compound, system, functional, remark, result
CdTe (space group F-43m) doped with 4.5×10²⁰ cm⁻³ P occupying 3.12% of the Te sublattice, "periodic array of neutral dopants, at the undoped r2SCAN+rVV10 lattice, no spin-orbit coupling", HSE06 on r2SCAN geometries, not checked against measurements, free-hole density normalized to the dopant density (p/N_dop) 1; computed undoped band-gap energy Eg0 1.543 eV
BAs (F-43m) with Ge on 6.25% of the As sites (2.3×10²¹ cm⁻³), "periodic array of neutral dopants, at the undoped r2SCAN lattice, no spin-orbit coupling", DFT-r2SCAN, not checked against measurements, free-hole density normalized to the dopant density (p/N_dop) 1
AlSb (F-43m) with a substitutional zinc concentration of 1.1×10²¹ cm⁻³ (6.25% of the aluminum sublattice), "periodic array of neutral dopants, at the undoped r2SCAN+rVV10 lattice, no spin-orbit coupling", TASK on r2SCAN geometries, not checked against measurements, free-hole density normalized to the dopant density (p/N_dop) 1
cubic BN (F-43m) with C on 6.25% of the N sites (5.3×10²¹ cm⁻³), "periodic array of neutral dopants, at the undoped r2SCAN lattice, no spin-orbit coupling", HSE06 on r2SCAN geometries, not checked against measurements, free-hole density normalized to the dopant density (p/N_dop) 1; computed undoped band-gap energy Eg0 5.787 eV
"cubic SiC (3C, F-43m) doped with 7.6×10²⁰ cm⁻³ B (1.56% of the Si sites)", "periodic array of neutral dopants, at the undoped r2SCAN lattice, no spin-orbit coupling", HSE06 on r2SCAN geometries, not checked against measurements, free-hole density normalized to the dopant density (p/N_dop) 1; computed undoped band-gap energy Eg0 2.223 eV
SiGe (F-43m) with Zn on 1.56% of the Ge sites (3.7×10²⁰ cm⁻³), "ordered alloy, periodic array of neutral dopants, at the undoped r2SCAN lattice, no spin-orbit coupling", LAK on r2SCAN geometries, not checked against measurements, free-hole density normalized to the dopant density (p/N_dop) 2
AlAs (space group F-43m) doped with 6.8×10²⁰ cm⁻³ Be occupying 3.12% of the Al sublattice, "periodic array of neutral dopants, at the undoped r2SCAN lattice, no spin-orbit coupling", HSE06 on r2SCAN geometries, not checked against measurements, free-hole density normalized to the dopant density (p/N_dop) 1; computed undoped band-gap energy Eg0 2.086 eV
GaAlAs2 (P-4m2) with Si on 6.25% of the As sites (1.4×10²¹ cm⁻³), "ordered alloy, periodic array of neutral dopants, at the undoped r2SCAN lattice, no spin-orbit coupling", TASK on r2SCAN geometries, not checked against measurements, free-hole density normalized to the dopant density (p/N_dop) 1
"Zn-substituted InAlP₂ (P-4m2, 6.25% of In atoms replaced, dopant density 6.8×10²⁰ cm⁻³)", "ordered alloy, periodic array of neutral dopants, at the undoped r2SCAN lattice, no spin-orbit coupling", DFT-r2SCAN, not checked against measurements, free-hole density normalized to the dopant density (p/N_dop) 1
InSb (space group F-43m) doped with 9.0×10²⁰ cm⁻³ Zn occupying 6.25% of the In sublattice, "periodic array of neutral dopants, at the undoped r2SCAN+rVV10 lattice, no spin-orbit coupling", DFT-r2SCAN, not checked against measurements, free-hole density normalized to the dopant density (p/N_dop) 1
2H-MoTe2 (P63/mmc) with Sb on 1% of the Te sites (2.6×10²⁰ cm⁻³), "bulk layered crystal, periodic array of neutral dopants, at the undoped r2SCAN+rVV10 lattice, no spin-orbit coupling", r2SCAN on r2SCAN+rVV10 geometries, not checked against measurements, free-hole density normalized to the dopant density (p/N_dop) 1